Task: estimate the HSE06 result for cubic TiPtPb intermetallic (space group F4̄3m) (fixed HfPtPb cell).
Answer: computed band-gap energy 1.05 eV